DFT results

## 3C-SiC (space group F-43m), Au on Si's site, neutral, 3 unpaired electrons
r²SCAN + T-matrix and Boltzmann transport results
remark: this method missed its lab check; leaves out scattering by the defect's spin or reorientation
defect density required to reduce the lattice thermal conductivity by 10% at room temperature: 2.7e+18 per cm³
defect density required to reduce the lattice thermal conductivity by 50% at room temperature: 4.4e+19 per cm³